Simulation summary

Q: What does r2SCAN0 give for Sr8Ca7CrO16 [P-1]?
A: The net spin moment is 0.12 μB per atom.

Q: What does r2SCAN give for Fe5Pd3 [C2/m]?
A: The net spin moment is 1.98 μB per atom.

Q: What does r2SCAN give for Ta8Nb3Ge3C6As3 [C2/m]?
A: The net spin moment is 0.00 μB per atom.

Q: What does r2SCAN give for TaNaN2 [P-62m, No. 189]?
A: The net spin moment is 0.00 μB per atom.

Task: estimate the r2SCAN result for MgRb2H4 [Pnma, No. 62].
Answer: net spin moment 0.00 μB per atom

Q: What does r2SCANh give for cubic strontium tin oxide [Pm-3m, No. 221]?
A: The net spin moment is 0.00 μB per atom.

Q: What does r2SCAN give for GdBa35Ge15AsO4 [Pm, No. 6] (remark: the magnetic order is undecided)?
A: The net spin moment is 0.16 μB per atom.

Task: estimate the r2SCAN result for Li6PbCd2O6 [R-3].
Answer: net spin moment 0.00 μB per atom